According to RPBE//rev-vdW-DF2, the reaction Ru(C6H6)(tmm)(g) + 8 O3(g) → Ru(s) + C6H6(g) + 4 CO2(g) + 3 H2(g) + 8 O2(g) (tmm: trimethylenemethane) (remark: this method missed its lab check, putting depositions too far uphill) has an electronic reaction energy of -29.05 eV, a reaction free energy with each gas at 1 bar (200 °C) of -33.93 eV, a reaction free energy with each gas at 1 bar (300 °C) of -34.87 eV and a reaction free energy with each gas at 1 bar (400 °C) of -35.80 eV.
According to rev-vdW-DF2, the reaction 1/2 [RhCl(CO)2]2(g) + 1/2 H2O(g) → Rh(s) + 1/2 CO2(g) + 3/2 CO(g) + HCl(g) (remark: this method missed its lab check, putting depositions too far uphill) has an electronic reaction energy of 1.21 eV, a reaction free energy with each gas at 1 bar (200 °C) of -0.22 eV, a reaction free energy with each gas at 1 bar (300 °C) of -0.48 eV and a reaction free energy with each gas at 1 bar (400 °C) of -0.74 eV.
According to r2SCAN+rVV10//rev-vdW-DF2, the net ALD reaction MoF₅(g) + 5/2 CH₃CH(CH₃)OH(g) → Mo(s) + 5 HF(g) + 5/2 CH₃C(CH₃)O(g) (remark: this method missed its lab check, putting depositions too far uphill) has an electronic reaction energy of 2.99 eV, a reaction free energy with each gas at 1 bar (200 °C) of 0.00 eV, a reaction free energy with each gas at 1 bar (300 °C) of -0.56 eV and a reaction free energy with each gas at 1 bar (400 °C) of -1.12 eV.
At the r2SCAN+rVV10//rev-vdW-DF2 level, the reaction IrCl(CO)3(g) → Ir(s) + 1/2 Cl2(g) + 3 CO(g) (remark: this method missed its lab check, putting depositions too far uphill) shows an electronic reaction energy of 2.98 eV, a reaction free energy with each gas at 1 bar (200 °C) of 1.23 eV, a reaction free energy with each gas at 1 bar (300 °C) of 0.90 eV and a reaction free energy with each gas at 1 bar (400 °C) of 0.57 eV.